Simulation summary

At the r2SCAN on HSE06 geometries level, the V_O–Lu_Hf center in monoclinic hafnium(IV) oxide (charge 0, spin 1/2, on the O site with 3 Hf at a mean 2.08 Å, about C1 symmetry, nucleus: O with 3 Hf at 2.10 to 2.26 Å and 1 Lu at 2.27 Å, 4.48 Å from the atom with the most spin) (remark: in a test radical the isotropic part was over 25% off the all-electron value) shows a ¹⁷O isotropic hyperfine coupling constant of -12.9 MHz and a ¹⁷O dipolar hyperfine coupling T (A∥ = a_iso + 2T) of -4.03 MHz.
At the HSE06 level, Fe on Ga's site next to Zn on Ga's site in β-Ga2O3 (C2/m) (charge 0, spin 2, on the Ga site with 4 O at a mean 1.84 Å and the Ga site with 6 O at a mean 2.00 Å, about C1 symmetry, nucleus: O with 2 Ga at 1.85 to 1.94 Å and 1 Fe at 1.96 Å, 1.96 Å from the atom with the most spin) shows a ¹⁷O isotropic hyperfine coupling constant of -17.9 MHz, a ¹⁷O dipolar hyperfine coupling T (A∥ = a_iso + 2T) of -3.16 MHz, an electric quadrupole interaction constant eQV_zz/h of O-17 of 4.66 MHz, an asymmetry parameter of the electric-field-gradient (EFG) tensor of 0.34, an integrated spin magnetization in the atom's Voronoi volume of 0.146 electrons and a spin-up minus spin-down s occupation in the atom's PAW sphere of 0.009 electrons.
At the PBEsol on HSE06 geometries level, the H_i–Ca_Al center in alpha-aluminum(III) oxide (charge -1, spin 1/2, about C1 symmetry, nucleus: O with 4 Al at 1.86 to 2.01 Å and 1 H at 2.01 Å, 2.01 Å from the atom with the most spin) (remark: this charge is never the stable one) shows a ¹⁷O isotropic hyperfine coupling constant of -40.7 MHz, a ¹⁷O dipolar hyperfine coupling T (A∥ = a_iso + 2T) of -9.98 MHz, an electric quadrupole interaction constant eQV_zz/h of O-17 of 1.93 MHz and an integrated spin magnetization in the atom's Voronoi volume of 0.058 electrons.
At the DD-PBE0 on HSE06 geometries level, the F_O–B_Mg center in magnesium monoxide (MgO) (charge +1, spin 1/2, about Cs symmetry, nucleus: O with 6 Mg at 2.10 to 2.12 Å, 3.0 Å from the atom with the most spin) shows a ¹⁷O isotropic hyperfine coupling constant of -5.97 MHz, a ¹⁷O dipolar hyperfine coupling T (A∥ = a_iso + 2T) of -0.38 MHz, an electric quadrupole interaction constant eQV_zz/h of O-17 of 0.40 MHz and an integrated spin magnetization in the atom's Voronoi volume of 0.002 electrons.
According to DD-PBE0 on HSE06 geometries, the Y_Zr–N_O center in monoclinic zirconium(IV) oxide (charge +3, spin 1/2, on the O site with 3 Zr at a mean 2.09 Å, about C1 symmetry, nucleus: O with 4 Zr at 2.13 to 2.27 Å, 2.56 Å from the atom with the most spin) has a ¹⁷O isotropic hyperfine coupling constant of -9.14 MHz, a ¹⁷O dipolar hyperfine coupling T (A∥ = a_iso + 2T) of -3.25 MHz, an electric quadrupole interaction constant eQV_zz/h of O-17 of -1.06 MHz and an integrated spin magnetization in the atom's Voronoi volume of 0.018 electrons.
According to DD-PBE0 on HSE06 geometries, V_Zr in zircon (ZrSiO4) (charge -1, spin 1/2, about C1 symmetry, nucleus: O with 1 Si at 1.63 Å and 2 Zr at 2.13 to 2.34 Å, 2.76 Å from the atom with the most spin) (remark: this charge is never the stable one; the state is in doubt) has a ¹⁷O isotropic hyperfine coupling constant of -6.28 MHz, a ¹⁷O dipolar hyperfine coupling T (A∥ = a_iso + 2T) of -5.41 MHz and an integrated spin magnetization in the atom's Voronoi volume of 0.028 electrons.
According to DD-PBE0 on HSE06 geometries, the Sr_Hf–C_O center in ordered Hf0.5Zr0.5O2 (No. 7) (polar orthorhombic phase, Hf and Zr in alternate (001) planes, charge -1, spin 1/2, on the O site with 2 Hf and 1 Zr at a mean 2.11 Å, about C1 symmetry, nucleus: O with 2 Hf at 2.16 to 2.46 Å and 2 Zr at 2.18 to 2.19 Å, 2.65 Å from the atom with the most spin) has a ¹⁷O isotropic hyperfine coupling constant of -14.1 MHz, a ¹⁷O dipolar hyperfine coupling T (A∥ = a_iso + 2T) of -4.43 MHz, an electric quadrupole interaction constant eQV_zz/h of O-17 of 1.19 MHz and an integrated spin magnetization in the atom's Voronoi volume of 0.030 electrons.
According to r2SCAN on HSE06 geometries, La on Hf's site next to La on Hf's site in HfSiO4 (I41/amd) (charge 0, spin 1, about C1 symmetry, nucleus: O with 1 Si at 1.65 Å and 2 Hf at 2.17 to 2.29 Å, 2.26 Å from the atom with the most spin) (remark: the defect's images may have set the spin's place; in a test radical the isotropic part was over 25% off the all-electron value) has a ¹⁷O isotropic hyperfine coupling constant of -30.3 MHz and a ¹⁷O dipolar hyperfine coupling T (A∥ = a_iso + 2T) of -25.7 MHz.